[r²SCAN+rVV10] CoRhTe4 [P2/m]: reflectivity (450 nm) = 54 %, reflectivity (550 nm) = 55 %, reflectivity (633 nm) = 51 %, reflectivity (650 nm) = 51 %
[r2SCAN] NaLiSc2F8 [Cmmm]: mean Bader basin volume V_Bader of Na = 7.6 Å^3, mean Bader basin volume V_Bader of Li = 3.2 Å^3, mean Bader basin volume V_Bader of Sc = 8.3 Å^3, mean Bader basin volume V_Bader of F = 15.5 Å^3